Calculated properties

Sr2Rh5B2 [R-3m, No. 166]; r2SCAN; ΔHf -0.50 eV/atom
PbGe3Br8 [R-3m, No. 166]; r2SCAN + spin-orbit coupling; VB spin splitting 0.00 meV; spin-splitting parameter α of the valence band 0.00 eV Å; conduction-band spin splitting 0.00 meV; coefficient α of the linear-in-k spin splitting in the conduction band 0.00 eV Å
Au2GeTe2 [P2_1/c, No. 14]; r2SCAN+rVV10; conduction-band effective mass at 16° from the normal to the (001) plane 0.34 m_0; conduction-band effective mass along b 0.52 m_0; electron effective mass along a direction 16° from [100] 0.65 m_0
Hf5Sn3O [P6_3/mcm, No. 193]; r2SCAN; density of states at the Fermi level 0.47 per eV per atom